{"formula": "CePr2SmN4", "sg": "P2/m", "xc": "r²SCAN", "formation energy per atom [eV per atom]": -1.6}
{"formula": "Ba4CuIr2O9", "sg": "P1", "xc": "r²SCAN", "formation energy per atom [eV per atom]": -2.0}